{"compound": "orthorhombic barium lutetium niobium oxide BaLuNbO5", "space_group": "Amm2, #38", "method": "HSE06", "net magnetic moment [μB per atom]": 0.00}
{"compound": "monoclinic CsPH2", "space_group": "P21/m, #11", "method": "a learned potential, harmonic, on a structure that the potential relaxed and DFT didn't", "lowest optical phonon at Γ (negative if imaginary) by a learned potential [cm⁻¹]": 28, "highest phonon at Γ without the LO shift by a learned potential [cm⁻¹]": 2338, "lowest phonon among the waves that double the cell (negative if imaginary) by a learned potential [cm⁻¹]": 18, "most imaginary phonon (negative, or 0 if there is none) by a learned potential [cm⁻¹]": 0, "top of the phonon spectrum by a learned potential [cm⁻¹]": 2348, "mean phonon frequency by a learned potential [cm⁻¹]": 586}
{"compound": "tetragonal LiBF4", "space_group": "I41/amd, #141", "method": "PBE0", "net magnetic moment [μB per atom]": 0.00}
{"compound": "hexagonal yttrium nickel arsenide YNiAs", "space_group": "P63/mmc, #194", "method": "r2SCAN", "calculated band gap [eV]": 0.00}